r²SCAN+rVV10 gives the band of the antisymmetric deformation of CH3 bonded to N (mixed with the umbrella of CH3 bonded to N; 12 modes per cell) at the reacting site after the step O-H* + Hf(NMe2)4 → O-Hf(NMe2)3* + HNMe2 on (0001)-oriented β-Si3N4 with 6.0 OH and 6.0 NH surface species per nm² (cell area 1.5 nm²) (remark: such values missed their lab check in r2SCAN+rVV10; the product may have lower forms) a harmonic wavenumber of the band's lowest mode of 1438 cm-1 and a harmonic wavenumber of the band's highest mode of 1515 cm-1. r²SCAN+rVV10 gives the band of the umbrella of CH3 bonded to Si (3 modes per cell) at the reacting site before the step O-H* + HfCl4 → O-HfCl3* + HCl on α-cristobalite SiO2(101) with 2.4 OSiMe3 and 2.4 OH per nm² (1.6 nm² cell) (remark: such values missed their lab check in r2SCAN+rVV10; one of several forms of this termination) a harmonic wavenumber of the band's lowest mode of 1266 cm-1 and a harmonic wavenumber of the band's highest mode of 1272 cm-1.